LiScRhPt intermetallic [F4̄3m]
functional: GGA-PBEsol
incompressibility: 135 GPa

NiCu9 [Cm]
functional: MACE-MPA-0 (machine-learned potential)
incompressibility: 136 GPa

Ni₇Cu₂ intermetallic [P6̄2m]
functional: r²SCAN
remark: doubtful
incompressibility: 196 GPa

Sc₆In₂BN [P4/mmm]
functional: SevenNet-0 (machine-learned potential)
incompressibility: 82 GPa

Zr₂FeIr₂CoAl₂ [P4̄m2]
functional: MACE-MPA-0 (machine-learned potential)
incompressibility: 176 GPa

ordered Mg₁.₅Hg₀.₅Au [P4/mmm], lattice fixed to that of Mg₃IrAu₂
functional: r²SCAN
incompressibility: 131 GPa

Cd₂GaBiO₆ (cadmium gallium bismuth oxide) [R3]
functional: GGA-PBEsol
incompressibility: 145 GPa

AuNi₄In intermetallic [Cmmm]
functional: GGA-PBEsol
incompressibility: 184 GPa

CdTlSbS [R3m]
functional: BLYP
incompressibility: 34 GPa

ScAuGa [P-6m2]
functional: GGA-PBEsol
incompressibility: 113 GPa

Mn₃Pt intermetallic [Pm3̄n]
functional: r²SCAN
incompressibility: 116 GPa
experimental value: Mn3Pt (Pm-3m): bulk modulus 111 GPa

W₄GaTe₄Se₄ [F4̄3m]
functional: SevenNet-0 (machine-learned potential)
incompressibility: 77 GPa

Nb₂Mn₃Al intermetallic [Cmmm]
functional: PET-OMat-S (machine-learned potential)
incompressibility: 161 GPa

CrW₃C₂N₂ [P3m1]
functional: GGA-PBEsol
incompressibility: 391 GPa

CaAl₂Sb₂ (calcium aluminum antimonide) [R3̄m]
functional: PET-OMAD-S (machine-learned potential)
incompressibility: 48 GPa

ZrTiSnS₆ (zirconium titanium tin sulfide) [R3]
functional: PET-MAD-S 1.6+D3(BJ) (machine-learned potential)
incompressibility: 37 GPa

In₃AlNAs₃ [P3m1]
functional: r²SCAN
incompressibility: 71 GPa

Mo₃Pt₅ intermetallic [Pmm2]
functional: PET-OMat-S (machine-learned potential)
incompressibility: 243 GPa

YGaN₂ (yttrium gallium nitride) [R3̄m]
functional: SevenNet-0 (machine-learned potential)
incompressibility: 172 GPa

Co₇Cu intermetallic [Fm3̄m]
functional: BEEF-vdW
incompressibility: 179 GPa

Gd₂Cu₂S₅ (gadolinium copper sulfide) [P4₂/m]
functional: GGA-PBEsol
incompressibility: 79 GPa

Au₆BBi₂ [Fm3̄m], lattice fixed to that of Pd₆BBi₂
functional: r²SCAN
incompressibility: 239 GPa

Nb₇Ni intermetallic [Im3̄m]
functional: r²SCAN
incompressibility: 178 GPa

PbSr₄O₅ (lead strontium oxide) [C2/m]
functional: PET-MAD-S 1.6 (machine-learned potential)
incompressibility: 92 GPa

Zn₂CdTe₃ (zinc cadmium telluride) [Cmc2₁]
functional: Stillinger-Weber (force field)
incompressibility: 49 GPa

Mg₃LaSc₂ intermetallic [P4/mmm]
functional: GGA-PBEsol
incompressibility: 45 GPa

C5H4I2OS2 [C2/c]
functional: rVV10
incompressibility: 15 GPa

MoCo₄Ga₃ intermetallic [I4/mmm]
functional: PET-OMat-S (machine-learned potential)
incompressibility: 170 GPa

ordered LaAl₀.₇₅In₀.₂₅ [C2/m]
functional: GGA-PBEsol
incompressibility: 56 GPa

Mn7CuO8 [P4/mmm]
functional: r²SCAN
remark: not the ground state
incompressibility: 163 GPa

Y2AuZn3 [P4mm]
functional: HSE
incompressibility: 69 GPa

PdCu₄ intermetallic [Immm]
functional: PET-OMAD-S (machine-learned potential)
incompressibility: 161 GPa